Simulation summary

crystal; case; method; remark; C_Q (e²qQ/h) of ¹⁷O [MHz]
amorphous InGaZnO4 with a low mass density of 5.53 g cm⁻³; "O atom (bonded to 1 Ga and 2 Zn; 3.81 Å from the defect) at an O vacancy (charge 0; the missing O was bonded to 1 In, 2 Ga and 1 Zn; nearest metals Zn at 1.5 Å, Ga at 1.7 Å, Ga at 2.3 Å, In at 2.4 Å and Ga at 3.7 Å)"; HSE06 on r2SCAN geometries; "such values missed their lab check; a learned potential made the glass; the sign means little, as η is near 1"; -3.94